Simulation summary

Crystal; Space group; Case; Theory; Remark; Result
surface step Rh(acac)3* → Rh(acac)2* + acac* on a slab of Rh(211) carrying 0.6 preadsorbed CH3 per nm²; -; 1.78 nm² cell, acac: acetylacetonate; harmonic transition-state theory on RPBE//rev-vdW-DF2; "any barrier to entering the layer is left out; DFT didn't follow the whole path; may be too fast, as any rise to the separated fragments isn't counted"; common logarithm of the reaction probability per surface collision from the gas phase at 300 °C, layer blocking not included -21.5
ligand-exchange pathway from InF3 + SiH(CH3)3 to InHF2 + SiF(CH3)3 in the gas phase; -; -; ωB97X-D3(BJ); -; "reaction entropy change ΔS at 298 K and a pressure of 1 bar 3.9 J/(mol K); ZPE contribution to the enthalpy of reaction -3.2 kJ mol⁻¹"
α-cristobalite SiO2(101) with 4.9 single silanols per nm²; -; "C atom (in a molecule with no bond to the surface; bonded to 3 H and C; one of 3 alike) of intact adsorbed tBuNH2, coverage 0.61 per nm²"; HSE06 ΔSCF on r2SCAN+rVV10 geometries; not checked against measurements; core-level C 1s binding-energy shift (relative to C bonded to 3 H and C in gaseous tBuNH2) 0.06 eV
β-N4Si3; -; germanium atom occupying a silicon lattice site complexed with a germanium atom occupying a silicon lattice site, charge -1, spin 1/2, about C1 symmetry, nucleus: Ge with 4 N at 1.87 to 1.93 Å, part of the defect and with the most spin; r2SCAN on HSE06 geometries; "this charge is never the stable one; the isotropic part lacks core polarization"; "⁷³Ge Fermi contact hyperfine interaction -586 MHz; ⁷³Ge anisotropic hf coupling A_aniso (A∥ = A_iso + 2A_aniso) -11.1 MHz"
A-La2O3; -; vanadium atom occupying a lanthanum lattice site, charge 0, spin 1, about C3v symmetry, nucleus: V with 4 O at 1.91 to 1.97 Å, part of the defect and with the most spin; PBEsol on HSE06 geometries; -; N↑ − N↓ in the atom's Voronoi cell 1.758 electrons
InGaZnO4 (amorphous); -; "O atom (bonded to 1 In, 1 Ga and 1 Zn; 2.72 Å from the defect) at an O vacancy with one H 2.2 Å away (charge -1; as H on metal; the missing O was bonded to 1 Ga and 2 Zn; the metals nearest to the vacant site are Zn at 1.6 Å, Ga at 1.7 Å, Zn at 1.7 Å, Zn at 2.7 Å and Zn at 3.3 Å)"; DFT-r2SCAN; "not checked against measurements; a learned potential made the glass; it may ionize in a larger cell; metals trap two of the electrons, and in HSE06 such forms are almost never as stable as charge +1; without the cell's charged background, about 0.2 eV higher per unit of positive charge; with the core hole its sign may differ"; "initial-state O 1s core-level binding energy shift relative to the O average in the defect-free film -0.11 eV; ΔEB(O 1s, initial state) with respect to the same site in the defect-free cell 0.13 eV"
beta-Ga2O3; C2/m; Hg on Ga's site, charge 0, spin 1/2, on the Ga site with 6 O at a mean 2.00 Å, about C1 symmetry, nucleus: O with 3 Ga at 1.88 to 2.13 Å and 1 Hg at 2.15 Å, 2.15 Å from the atom with the most spin; DFT-HSE06; -; "smallest-magnitude principal value of the ¹⁷O hyperfine tensor -11.7 MHz; principal component of A(¹⁷O) with the second-largest magnitude -11.8 MHz; ¹⁷O principal hyperfine coupling constant (largest in magnitude) -118 MHz; core-polarization contribution to the ¹⁷O isotropic hyperfine coupling constant 30.4 MHz"
the reaction MoCl4* → MoCl3* + Cl* on Si-terminated Mo3Si(110) precovered with 3.7 N(CH3)2 per nm²; -; 1.35 nm² cell; optB88-vdW//rev-vdW-DF2; "the same calculation in rev-vdW-DF2 missed its lab check on clean surfaces' barriers; the layer rearranges into a higher form than its reference, and a lower one may exist; the search may have missed a lower arrangement of the layer"; "reaction barrier measured from the adsorbed reactant 0.56 eV; Ea,app (from the gas-phase reactant) -2.21 eV; coverage-induced shift of the transition-state energy from its clean-surface value, both relative to the gas phase 0.83 eV"